DFT results

Compound; Case; Method; Remark; ⁶⁷Zn quadrupole coupling C_Q (eQV_zz/h) [MHz]
amorphous InGaZnO₄; "Zn atom (bonded to 4 O; 3.07 Å from the defect) at an O vacancy holding one H (charge -1; as H on metal; the missing O was bonded to 2 In, 1 Ga and 1 Zn; nearest metals Zn at 1.6 Å, Ga at 2.2 Å, In at 2.4 Å, Ga at 3.1 Å and In at 3.3 Å)"; HSE06 on r2SCAN geometries; "such values missed their lab check; a learned potential made the glass; metals trap two of the electrons, and in HSE06 such forms are almost never as stable as charge +1; the sign means little, as η is near 1"; -20.8